DFT results

According to r²SCAN, tetragonal Ac2AgIn [P4/mmm, no. 123] has a bulk modulus K of 46 GPa. According to r²SCAN, orthorhombic AuTiF6 [Cmmm, no. 65] has a mass density of 4.97 g/cm^3, a ΔE vs. competing phases of 86 meV per atom and an E_coh of 4.24 eV atom⁻¹.